{"compound": "tetragonal lanthanum vanadium silicide (LaVSi)", "space_group": "P4/nmm", "method": "r2SCAN meta-GGA", "imaginary dielectric function ε_2 (interband only) at 3 eV": 17, "imaginary dielectric function ε_2 (interband only) at 5 eV": 7.4}
{"compound": "CaPdSi", "space_group": "Imm2", "method": "r2SCAN meta-GGA", "imaginary dielectric function ε_2 (interband only) at 3 eV": 10, "imaginary dielectric function ε_2 (interband only) at 5 eV": 6.6}
{"compound": "ScMg2Ag", "space_group": "Cmcm", "method": "r2SCAN meta-GGA", "imaginary dielectric function ε_2 (interband only) at 0.5 eV": 86, "imaginary dielectric function ε_2 (interband only) at 0.75 eV": 66, "imaginary dielectric function ε_2 (interband only) at 1 eV": 33, "imaginary dielectric function ε_2 (interband only) at 1.25 eV": 32, "imaginary dielectric function ε_2 (interband only) at 1.5 eV": 27, "imaginary dielectric function ε_2 (interband only) at 2 eV": 13}
{"compound": "tetragonal calcium copper antimonide (CaCu6Sb2)", "space_group": "P4/mmm", "method": "r2SCAN meta-GGA", "imaginary dielectric function ε_2 (interband only) at 0.5 eV": 47, "imaginary dielectric function ε_2 (interband only) at 0.75 eV": 31, "imaginary dielectric function ε_2 (interband only) at 1 eV": 27, "imaginary dielectric function ε_2 (interband only) at 1.25 eV": 23, "imaginary dielectric function ε_2 (interband only) at 1.5 eV": 16, "imaginary dielectric function ε_2 (interband only) at 2 eV": 11}